NbZrW (space group Imma) by DFT (r2SCAN) → volume 19.3 Å³/atom
AsSeCl (space group P3m1) by revM11 → calculated band gap 5.91 eV
Al7N3Sb4 (space group R3) by DFT-PBEsol → elastic constant C13 59.21 GPa, elastic constant C33 169.2 GPa, elastic constant C44 15.25 GPa, Poisson's ratio (Hill average) 0.357, longitudinal speed of sound in a polycrystal 5.191 km/s, transverse speed of sound in a polycrystal 2.449 km/s
CaRh3SiGe (space group P-6m2) by PET-MAD-S 1.6 (machine-learned potential) → formation energy -0.85 eV/atom
Pb3CdSnS5 (space group R3m) by DFT-PBEsol (remark: without LO-TO splitting) → highest zone-center phonon frequency 241 cm-1
Ti2MoAu (space group P4/mmm) by hybrid DFT (HSE06) → lowest optical phonon at the zone centre (negative if imaginary) 117.6 cm⁻¹
CaB2GeO6 (space group R-3) by DFT-PBEsol → formation energy -2.47 eV/atom
In2GaSb3 (space group P3m1) by DFT-PBEsol (remark: without LO-TO splitting) → highest zone-center phonon frequency 202 cm-1